Computed values

Q: What does HSE06@PBE give for In2SeS (space group R3m)?
A: The computed smallest direct gap is 0.968 eV.

Q: What does PBEsol give for double perovskite Sr2AlTaO6 (space group Fm-3m, No. 225)?
A: The computed widest gap near the Fermi level is 3.586 eV and the computed gap between filled and empty levels is 3.586 eV.

Task: estimate the PBEsol result for the (110) surface of B2 CoFe (space group Pm-3m) (7.9 Å film).
Answer: net magnetic moment 2.23 μB per atom

Q: What does r2SCAN give for a tetragonal Ti2AuCu(110) slab (space group P4mm, No. 99) (9.0 Å slab) (remark: doubtful: it includes the strain energy of another functional's geometry)?
A: The surface energy is 1.79 J/m².

Q: What does PBE give for monoclinic Mg2Sn2SiGeO10 (space group Cm, No. 8)?
A: The formation energy is -1.97 eV per atom.

Q: What does r2SCAN give for a Mo atom occupying a W lattice site in triclinic K2WO4 (space group P-1, No. 2) (on 1 of 4 sublattice sites)?
A: The lattice constant a is 6.082 Å, the lattice constant b is 6.898 Å, the lattice constant c is 7.535 Å, the mean distance from the doped site to its 4 nearest neighbours is 1.774 Å and the change in volume per atom is -0.320 %.

Task: estimate the PBE0@PBE result for a beta-Ge3N4(0001) slab (space group P63/m, No. 176) (4.6 Å slab).
Answer: electron affinity 5.09 eV

Q: What does PBE+D3(BJ) give for Al5Ga3Te2Se3S3 (space group P3m1)?
A: The volume is 24.7 Å³ per atom.

Q: What does PBEsol+D3 give for Al3GaBAs5 (space group R3m) (remark: doubtful: it includes the strain energy of another functional's geometry)?
A: The energy of mixing from Ga4BAs5 and Al4BAs5 in the R3m structure is 5.242 meV/atom.

Q: What does PET-OMat-S (machine-learned potential) give for a Sb atom occupying a Se lattice site in rhombohedral AgAlSSe (space group R3m, No. 160) (at a (0001) biaxial strain of +3% (ordered structure's axes), site fraction 1/7)?
A: The substitution energy is 1.15 eV.

Q: What does PET-MAD-S 1.6 (machine-learned potential) give for monoclinic Si8GeC3 (space group Pm, No. 6) (remark: doubtful: the cell and its end members may not have kept one structure)?
A: The energy of mixing from Si2C and Si2Ge in the Pm structure is -33.00 meV/atom.

Task: estimate the PBE+D3 result for a fcc Cu(110) slab (9.0 Å slab) (remark: doubtful: it includes the strain energy of another functional's geometry).
Answer: surface energy 2.32 J/m²
Experiment gives Cu (Fm-3m) a mean surface energy of 1.725 J/m² (crystal-vapour).